Computed values

A Ga atom (bonded to 4 O; 4.00 Å from the defect) at an O vacancy holding two H (charge 0; as two H on metals; the missing O was bonded to 2 Ga and 1 Zn; nearest metals Ga at 1.9 Å, Ga at 2.0 Å, Zn at 2.2 Å, Ga at 3.1 Å and Ga at 3.2 Å) in amorphous In-Ga-Zn oxide (In:Ga:Zn = 1:3:2) was studied in LAK on r²SCAN geometries (remark: such values missed their lab check; a learned potential made the glass), where its ⁷¹Ga quadrupole coupling constant (C_Q) equals -13.3 MHz.
A Ga atom (bonded to 4 O at 1.81 to 1.90 Å) in amorphous InGaZnO4 quenched at 3 K/ps (defect-free, melt-quenched sample 3) was studied in HSE06 on r²SCAN geometries (remark: such values missed their lab check; a learned potential made the glass), where its ⁷¹Ga quadrupole coupling constant (C_Q) equals 17.3 MHz.